DFT results

Task: estimate the LAK result for YCoGe2 (Cmcm) (remark: not checked against measurements).
Answer: ballistic conductance per area (across the (001) plane) 0.698 ×10¹⁵ S/m², ballistic conductance per area (across the (100) plane) 0.596 ×10¹⁵ S/m², ballistic conductance per area (across the (010) plane) 0.296 ×10¹⁵ S/m², ballistic conductance per area (across the (110) plane) 0.585 ×10¹⁵ S/m², ballistic conductance per area (across the (101) plane) 0.652 ×10¹⁵ S/m² and ballistic conductance per area (across the (011) plane) 0.683 ×10¹⁵ S/m²

Q: What does HSE06 hybrid DFT give for LiRh3 (Imm2) (remark: not checked against measurements)?
A: The ballistic conductance per area (across the (001) plane) is 1.06 ×10¹⁵ S/m², the ballistic conductance per area (across the (100) plane) is 1.39 ×10¹⁵ S/m², the ballistic conductance per area (across the (010) plane) is 0.696 ×10¹⁵ S/m², the ballistic conductance per area (across the (110) plane) is 1.37 ×10¹⁵ S/m², the ballistic conductance per area (across the (101) plane) is 1.31 ×10¹⁵ S/m² and the ballistic conductance per area (across the (011) plane) is 1.03 ×10¹⁵ S/m².